{"compound": "K2Nd2IrO7", "space_group": "R-3c", "method": "r2SCAN meta-GGA", "Vzz at the K nucleus [×10²¹ V/m²]": -3.59, "quadrupole asymmetry parameter for potassium": 0.00, "absolute value of the nuclear quadrupole coupling constant of potassium [MHz]": 5.23, "highest pure quadrupole resonance frequency of potassium [MHz]": 2.62}
{"compound": "La5Ni6", "space_group": "Cmmm", "method": "r2SCAN meta-GGA", "intraband plasma frequency [eV]": 3.18, "Fermi-surface rms average of vF [×10⁵ m/s]": 3.08, "ρ0 × λ [×10⁻¹⁶ Ω m²]": 16.4, "ωp,min [eV]": 2.10, "maximum Drude plasma frequency [eV]": 3.64, "ρ × λ (best axis) [×10⁻¹⁶ Ω m²]": 13.3}